- 4H-SiC in P63mc, Re substituting for Si (site 1 of 2), 1 in 16: r2SCAN+rVV10 ΔE_sub 5.06 eV
- CdY2Se4 in I4_1/amd, tetragonal, Cl dopant on a Se site (Cl_Se), sublattice concentration 1/16: SevenNet-0+D3(BJ) (machine-learned potential) ΔE_sub -0.69 eV
- Al2Ti5CN2 in R-3m, rhombohedral, Pb dopant on a Ti site (Pb_Ti) (next to 6 N), sublattice concentration 1/20: HSE (remark: doubtful: it includes the strain energy of another functional's geometry) ΔE_sub 10.19 eV
- ordered In0.375Al0.625P in R3m, rhombohedral, Ni dopant on an Al site (Ni_Al) (site 4 of 5), sublattice concentration 1/20: r2SCAN+rVV10 ΔE_sub 2.66 eV
- BiPd5Se in P4/mmm, tetragonal, Pb dopant on a Bi site (Pb_Bi), sublattice concentration 1/4: mBEEF (remark: doubtful: it includes the strain energy of another functional's geometry) ΔE_sub -0.08 eV
- Pt3Al in Pm-3m, Be substituting for Al, 1 in 8: r²SCAN ΔE_sub 1.85 eV
- NiFe7 in P4/mmm, tetragonal, Co dopant on a Ni site (Co_Ni), sublattice concentration 1/4: r²SCAN (remark: doubtful: it includes the strain energy of another functional's geometry) ΔE_sub 0.44 eV
- Hf3Ge2 in P4/mbm, tetragonal, Cr dopant on a Ge site (Cr_Ge), sublattice concentration 1/12: PET-OMat-S (machine-learned potential) ΔE_sub 2.43 eV
- ordered Cd0.75Hg0.25Se in Pmn2_1, orthorhombic, Bi dopant on a Se site (Bi_Se) (site 1 of 3), sublattice concentration 1/16: r2SCAN+D3(BJ) (remark: doubtful: it includes the strain energy of another functional's geometry) ΔE_sub 2.62 eV
- M'-type TaGdO4, Te dopant on a Ta site (Te_Ta), sublattice concentration 1/4: SevenNet-l3i5+D3(BJ) (machine-learned potential) ΔE_sub 7.05 eV
- Zn2CuTa in P4mm, tetragonal, Hg dopant on a Zn site (Hg_Zn) (next to 4 Ta and 8 Zn), sublattice concentration 1/16: r2SCAN+SOC ΔE_sub 0.60 eV
- NbSr2O4 in I4/mmm, tetragonal, In dopant on a Nb site (In_Nb), sublattice concentration 1/5: SevenNet-0 (machine-learned potential) ΔE_sub 1.93 eV
- GeBi2Te4 in R-3m, rhombohedral, Ag dopant on a Ge site (Ag_Ge), sublattice concentration 1/4: rVV10 ΔE_sub 0.45 eV
- Cu3Nb4 in Cmmm, orthorhombic, Ta dopant on a Nb site (Ta_Nb) (15-fold site), sublattice concentration 1/16: AM05 (remark: doubtful: it includes the strain energy of another functional's geometry) ΔE_sub -0.02 eV
- infinite-layer CuCaO2, Bi dopant on a Ca site (Bi_Ca), sublattice concentration 1/8: LDA (remark: doubtful: it includes the strain energy of another functional's geometry) ΔE_sub 4.53 eV
- 1T-TiSe2 in P-3m1, Fe substituting for Ti, 1 in 9: N12 (remark: doubtful: it includes the strain energy of another functional's geometry) ΔE_sub 2.68 eV
- ScZr5Zn4 in P4/mmm, Hg substituting for Zn (site 1 of 2), 1 in 16: PET-OMat-S (machine-learned potential) ΔE_sub 0.33 eV
- Al2LaCaSi2 in P-3m1, trigonal, Hf dopant on a Ca site (Hf_Ca), sublattice concentration 1/4: OFR2 ΔE_sub 0.79 eV
- wurtzite-derived Mg2PN3, Se dopant on a P site (Se_P), sublattice concentration 1/6: LDA (remark: doubtful: it includes the strain energy of another functional's geometry) ΔE_sub 7.56 eV
- KSe in P-62m, hexagonal, Cs dopant on a K site (Cs_K) (site 1 of 2), sublattice concentration 1/18: GGA-PBEsol ΔE_sub 0.08 eV
- Pb7SSe2Te4 in P1, triclinic, As dopant on a Te site (As_Te) (site 4 of 4), sublattice concentration 1/8: r²SCAN (remark: doubtful: it includes the strain energy of another functional's geometry) ΔE_sub 1.32 eV
- V2TaGe6 in C222, orthorhombic, Zr dopant on a vanadium site (Zr_V), sublattice concentration 1/8: PET-MAD-S 1.6 (machine-learned potential) ΔE_sub -1.04 eV
- Cs$_{3}$RbCu$_{2}$As$_{2}$ in #6, K atom occupying a Rb lattice site, sublattice concentration 1/4: HSE (remark: doubtful: it includes the strain energy of another functional's geometry) ΔE_sub -0.01 eV
- pyrochlore Nb2Ca2O7, Te dopant on a Ca site (Te_Ca), sublattice concentration 1/8: r²SCAN ΔE_sub 7.33 eV